{"formula": "MoS4W", "case": "nanosheet, -2% uniaxial strain in its plane, at right angles to a shortest lattice vector", "xc": "r²SCAN", "a-axis length [Å]": 3.200, "b-axis length [Å]": 5.406, "mean nearest-neighbour (NN) spacing [Å]": 2.391, "z_max − z_min of the atomic positions [Å]": 3.128, "shortest S nearest-neighbour distance [Å]": 2.386, "maximum first-shell S–neighbour separation r_max [Å]": 2.409}
{"formula": "CrNi3Se4Tl2", "sg": "P-4m2", "case": "-1% uniaxial strain along [001]", "xc": "GGA-PBE", "a-axis length [Å]": 3.930, "c [Å]": 13.96, "density [g/cm^3]": 7.336, "mean nearest-neighbour (NN) spacing [Å]": 2.580, "shortest Cr nearest-neighbour distance [Å]": 2.421, "maximum first-shell Cr–neighbour separation r_max [Å]": 2.779}
{"formula": "S2ScTa", "sg": "P-3m1", "case": "+3% biaxial strain in the (11-20) plane", "xc": "GGA-PBE", "a-axis length [Å]": 3.368, "c [Å]": 7.065, "density [g/cm^3]": 7.136, "mean nearest-neighbour (NN) spacing [Å]": 2.587, "shortest Ta nearest-neighbour distance [Å]": 2.569, "maximum first-shell Ta–neighbour separation r_max [Å]": 2.581}
{"formula": "KAu3S2", "sg": "C2/m", "case": "-0.75% biaxial strain in the (001) plane", "xc": "GGA-PBE", "a-axis length [Å]": 19.13, "b-axis length [Å]": 4.419, "c [Å]": 8.724, "density [g/cm^3]": 6.903, "mean nearest-neighbour (NN) spacing [Å]": 2.486, "shortest K nearest-neighbour distance [Å]": 3.248}
{"formula": "LiCl (lithium chloride)", "sg": "I4/mmm", "xc": "r2SCAN+D3(BJ)", "a-axis length [Å]": 3.460, "c [Å]": 12.90, "density [g/cm^3]": 1.823, "experimental value": "LiCl (cubic, Fm-3m): density = 2.07 g/cm³ (298 K)"}
{"formula": "α-moly disilicide", "sg": "I4/mmm", "case": "-1% biaxial strain in the (110) plane", "xc": "GGA-PBE", "a-axis length [Å]": 3.205, "c [Å]": 7.792, "density [g/cm^3]": 6.313, "mean nearest-neighbour (NN) spacing [Å]": 2.581, "shortest Si nearest-neighbour distance [Å]": 2.575, "maximum first-shell Si–neighbour separation r_max [Å]": 2.636, "experimental value": "unstrained MoSi2 (I4/mmm): density = 6.2 g/cm³ (pore-free); unstrained MoSi2 (tetragonal CaC2 type, I4/mmm): a = 3.2, c = 7.861 Å"}
{"formula": "HfKLaNbO6", "sg": "F-43m", "case": "at 2.5 GPa", "xc": "GGA-PBEsol", "a-axis length [Å]": 8.053, "density [g/cm^3]": 6.937, "mean nearest-neighbour (NN) spacing [Å]": 2.164}
{"formula": "Hg3S5SeZn3", "sg": "P3m1", "case": "+2% biaxial strain in the (0001) plane", "xc": "GGA-PBEsol", "a-axis length [Å]": 4.046, "c [Å]": 19.68, "density [g/cm^3]": 6.173, "mean nearest-neighbour (NN) spacing [Å]": 2.419, "shortest Se nearest-neighbour distance [Å]": 2.444, "maximum first-shell Se–neighbour separation r_max [Å]": 2.613}